harmonic transition-state theory on r2SCAN+rVV10//rev-vdW-DF2 predicts that the reaction CH2CHC* → CHCHC* + H* on Ru(0001) (remark: the same calculation in rev-vdW-DF2 missed its lab check on barriers) has a log10 of the forward rate constant in s⁻¹ (200 °C) of 10.7, a log10 of the forward rate constant in s⁻¹ (300 °C) of 11.1, a log10 of the forward rate constant in s⁻¹ (400 °C) of 11.4 and a log10 of the backward rate constant in s⁻¹ (300 °C, per site at unit coverages) of 7.9.

harmonic transition-state theory on RPBE//rev-vdW-DF2 predicts that the reaction Mo(CH2CHCHCH2)2(CH2CHCCH2)* → Mo(CH2CHCHCH2)2* + CH2CHCCH2* on Mo(110) (remark: only an estimate, as no saddle converged; further bonds break past the saddle) has a log10 of the forward rate constant in s⁻¹ (200 °C) of 8.2, a log10 of the forward rate constant in s⁻¹ (300 °C) of 8.9, a log10 of the forward rate constant in s⁻¹ (400 °C) of 9.4 and a log10 of the backward rate constant in s⁻¹ (300 °C, per site at unit coverages) of -0.1.